DFT results

At the WC level, the (100) surface plane of InRh8 (I4/mmm) (8.1 Å film) (remark: doubtful: it includes the strain energy of another functional's geometry) shows a surface energy γ of 2.58 J m⁻². According to PET-OMat-S (machine-learned potential), InCuMg2S4 (I-42m) has a Hill shear modulus of 22.37 GPa, a Young's modulus E in the Hill approximation of 59.64 GPa, a single-crystal elastic constant C11 of 77.27 GPa, a single-crystal elastic constant C12 of 51.40 GPa, a single-crystal elastic constant C13 of 50.63 GPa and a single-crystal elastic constant C33 of 76.68 GPa.